When Mg2SnO4 [P4122] is calculated with derived from HSE06, and from the study of self-trapping (r²SCAN+rVV10, with the carrier's self-interaction removed), the calculated band gap less the depth of the self-trapped hole's level is 2.81 eV.
We ran derived from HSE06, and from the study of self-trapping (r²SCAN, with the carrier's self-interaction removed) on strontium gallium germanate [P321, no. 150] and found that its calculated band gap less the depth of the self-trapped hole's level is 2.39 eV.
When Li2La8Si6O24(O2) [P3, no. 143] is calculated with derived from HSE06, and from the study of self-trapping (r²SCAN, with the carrier's self-interaction removed), the calculated band gap less the depth of the self-trapped hole's level is 1.80 eV.
When Na8(O2)(OH)6 [P-1] is calculated with derived from HSE06, and from the study of self-trapping (r²SCAN+rVV10, with the carrier's self-interaction removed), the calculated band gap less the depth of the self-trapped hole's level is 0.27 eV.
We ran derived from HSE06, and from the study of self-trapping (r²SCAN, with the carrier's self-interaction removed) on Li2CuPO4 [Pmn21, no. 31] and found that its calculated band gap less the depth of the self-trapped hole's level is 2.03 eV.
When ordered Rb0.5Li0.5O [Pnma, no. 62] is calculated with derived from HSE06, and from the study of self-trapping (r²SCAN, with the carrier's self-interaction removed), the calculated band gap less the depth of the self-trapped hole's level is 2.00 eV.
When Cs6Ta5NbBrF35 [P1, no. 1] is calculated with derived from HSE06, and from the study of self-trapping (r²SCAN+rVV10, with the carrier's self-interaction removed), the calculated band gap less the depth of the self-trapped hole's level is 1.36 eV.
We ran derived from HSE06, and from the study of self-trapping (r²SCAN+rVV10, with the carrier's self-interaction removed) on Al8O7Cl8 [Cmm2, no. 35] and found that its calculated band gap less the depth of the self-trapped hole's level is 1.96 eV.
When Li7CuF8 [Fm-3m, no. 225] is calculated with derived from HSE06, and from the study of self-trapping (r²SCAN, with the carrier's self-interaction removed), the calculated band gap less the depth of the self-trapped hole's level is 0.73 eV.
When Cs2TeBrClF4 [C2/c, no. 15] is calculated with derived from HSE06, and from the study of self-trapping (r²SCAN, with the carrier's self-interaction removed), the calculated band gap less the depth of the self-trapped hole's level is 1.57 eV.
We ran derived from HSE06, and from the study of self-trapping (r²SCAN+rVV10, with the carrier's self-interaction removed) on Cs2InAlF6 [Fm-3m, no. 225] and found that its calculated band gap less the depth of the self-trapped hole's level is 1.65 eV.
We ran derived from HSE06, and from the study of self-trapping (r²SCAN, with the carrier's self-interaction removed) on α-tellurium dioxide [P41212, no. 92] and found that its calculated band gap less the depth of the self-trapped hole's level is 3.21 eV.
When Li3Tc2O8F [Pnma, no. 62] is calculated with derived from HSE06, and from the study of self-trapping (r²SCAN+rVV10, with the carrier's self-interaction removed), the calculated band gap less the depth of the self-trapped hole's level is 2.72 eV.
When palmierite-type Ba3Nb2O8 is calculated with derived from HSE06, and from the study of self-trapping (r²SCAN, with the carrier's self-interaction removed), the calculated band gap less the depth of the self-trapped hole's level is 3.53 eV.
We ran derived from HSE06, and from the study of self-trapping (r²SCAN, with the carrier's self-interaction removed) on hexagonal Li2O2 [P63/mmc] and found that its calculated band gap less the depth of the self-trapped hole's level is 2.23 eV.
We ran derived from HSE06, and from the study of self-trapping (r²SCAN, with the carrier's self-interaction removed) on lithium azide [C2/m, no. 12] and found that its calculated band gap less the depth of the self-trapped hole's level is 3.13 eV.
We ran derived from HSE06, and from the study of self-trapping (r²SCAN, with the carrier's self-interaction removed) on Ca7SnGe8F48 [R3] and found that its calculated band gap less the depth of the self-trapped hole's level is 2.49 eV.
When SrCa(O2)(OH)2 [P21/m, no. 11] is calculated with derived from HSE06, and from the study of self-trapping (r²SCAN+rVV10, with the carrier's self-interaction removed), the calculated band gap less the depth of the self-trapped hole's level is 1.65 eV.
We ran derived from HSE06, and from the study of self-trapping (r²SCAN+rVV10, with the carrier's self-interaction removed) on SiO2 [I-42d] and found that its calculated band gap less the depth of the self-trapped hole's level is 5.57 eV.
We ran derived from HSE06, and from the study of self-trapping (r²SCAN, with the carrier's self-interaction removed) on Sr4Ca6(O2)(PO4)6 [P-1, no. 2] and found that its calculated band gap less the depth of the self-trapped hole's level is 1.76 eV.
When Ba5Nb2O9(O2) [C2/c, no. 15] is calculated with derived from HSE06, and from the study of self-trapping (r²SCAN, with the carrier's self-interaction removed), the calculated band gap less the depth of the self-trapped hole's level is 2.16 eV.
When K3Nb3O6(BO3)2 [Pmc21, no. 26] is calculated with derived from HSE06, and from the study of self-trapping (r²SCAN, with the carrier's self-interaction removed), the calculated band gap less the depth of the self-trapped hole's level is 1.95 eV.
When Y2(CN2)NCl [Cmmm, no. 65] is calculated with derived from HSE06, and from the study of self-trapping (r²SCAN, with the carrier's self-interaction removed), the calculated band gap less the depth of the self-trapped hole's level is 2.03 eV.